First-principles data

r2SCAN+rVV10 predicts that the band of the Si-O stretch of OH bonded to Si (mixed with the bend of OH bonded to Si; the lower in wavenumber of 2 such; one mode per cell) at the reacting site after the step O-H* + MoCl5 → O-MoCl4* + HCl on hydroxylated (101) face of α-cristobalite SiO2 with 4.9 OH nm⁻² present as single silanols (cell covering 1.6 square nanometres) (remark: such values missed their lab check in r2SCAN+rVV10; the product may have lower forms) has a band position (harmonic approximation) of 917 1/cm.